First-principles data

PET-OMAD-S (machine-learned potential) run on trigonal Ru6Pt in P-3m1 finished: elastic stiffness coefficient c44 = 131.1 GPa, VRH Poisson's ratio = 0.279
DFT-PBEsol run on tetragonal W3MoGe4Si4 in P4mm finished: near-Fermi-level density of states (DOS, window half-width ≈ 0.4 eV) = 0.203 states/eV per atom